Formula, Case, Functional, Remark, Thermodynamically stable charge state for EF at the Al0.25Ga0.75N valence band maximum [e], Stable charge state at the CBM of Al0.25Ga0.75N [e]
•N=Si2 center near the Si3N4 interface with polar Al0.25Ga0.75N surfaces, "3.4 Å into the amorphous Si3N4 from interface 2, the N face, (000-1), of Al0.25Ga0.75N against Si3N4", hybrid DFT (HSE06), one site in one model; shallow levels aren't counted; the defect moves or rebonds away from this site, 1, -1